Computed values

RbNaO (#129); the RPA on a second structure type (on r2SCAN's orbitals); relative energy of the half-Heusler form by the RPA 166 meV per atom; absolute RPA energy difference from the half-Heusler form 166 meV per atom